[PBEsol] Na2PdSe2 [Cmc21]: E_f = -0.80 eV per atom
[HSE06] GaFe2 [P-3m1, no. 164]: average volume per atom = 12.9 A^3/atom